Calculated properties

Crystal & Space group & Case & Method & Remark & Result \\
\hline
ScTaP2 & R-3m & lattice fixed to that of ScZrP2 & WC & - & mean density of states in a window of roughly ±0.2 eV centred on E_F 0.417 states/eV per atom; Fermi-surface average of v_F 4.776 10⁵ m/s \\
RuIr2CuAl4 & P4mm & - & DFT-LDA & - & mean density of states in a window of roughly ±0.2 eV centred on E_F 0.237 states/eV per atom \\
BaAuCdGe2 & I-4m2 & - & DFT (PBEsol) & - & mean density of states in a window of roughly ±0.2 eV centred on E_F 0.270 states/eV per atom; Hill-averaged shear modulus G_H 33.05 GPa; polycrystalline Young's modulus (Hill) 84.97 GPa; second-order elastic constant C11 110.4 GPa; second-order elastic constant C12 33.01 GPa; second-order elastic constant C13 52.20 GPa \\
Ta4Mo & R-3m & - & optB86b-vdW & - & mean density of states in a window of roughly ±0.2 eV centred on E_F 1.078 states/eV per atom \\
MoNbCSn & P-3m1 & - & r2SCAN+SOC & - & mean density of states in a window of roughly ±0.2 eV centred on E_F 0.547 states/eV per atom \\
Nb2Ag & I4/mcm & lattice fixed to that of Nb2Pd & hybrid DFT (HSE06) & doubtful: the average over energy may be far from the value at the Fermi level itself, and can even change the other way & mean density of states in a window of roughly ±0.2 eV centred on E_F 0.832 states/eV per atom \\
SnPb2CGe2 & I-4m2 & - & hybrid DFT (HSE06) & - & mean density of states in a window of roughly ±0.2 eV centred on E_F 0.175 states/eV per atom \\
BaCuAs2 & Cmcm & biaxially strained by -0.5% in the (001) plane & DFT-LDA & - & mean density of states in a window of roughly ±0.2 eV centred on E_F 0.342 states/eV per atom \\
Ni6GeSi2 & P-6 & lattice fixed to that of Pd6GeSi2 & BEEF-vdW & - & mean density of states in a window of roughly ±0.2 eV centred on E_F 0.445 states/eV per atom \\
Ca6PtAg & Amm2 & +2.25% strain along [010], no Poisson relaxation & hybrid DFT (HSE06) & - & mean density of states in a window of roughly ±0.2 eV centred on E_F 0.594 states/eV per atom; E_strain 2.357 meV per atom; uniaxial normal stress (compression negative) 0.964 GPa \\
diindium selenide & P-3m1 & biaxially strained by -1% in the (11-20) plane & HSEsol & - & mean density of states in a window of roughly ±0.2 eV centred on E_F 0.275 states/eV per atom; Fermi-surface average of v_F 9.278 10⁵ m/s \\
InB3Sb2As2 & Amm2 & biaxially strained by -4.5% in the (001) plane & PBEsol+D3(BJ) & - & mean density of states in a window of roughly ±0.2 eV centred on E_F 0.202 states/eV per atom \\